Calculated properties

With PBEsol, we obtain for a Bi_{Hf} center (site 1 of 2) in Hf3ZrO8 (P-4m2) (doped with 16.7% bismuth) a computed widest band gap in the vicinity of the Fermi level of 2.269 eV and a computed energy gap between occupied and unoccupied states of 0.000 eV.
With LDA, we obtain for a 2D sheet of Sn2S3Se (Cm) (1-layer-thick film) (remark: doubtful: it includes the strain energy of another functional's geometry) an E_form of -0.42 eV atom⁻¹.
Calculations on Zr3C2N (Immm) with PBE yield an E_form of -1.25 eV atom⁻¹.
Calculations on MoRu (Pm-3m) with PBE yield a volume per atom of 15.1 A^3/atom.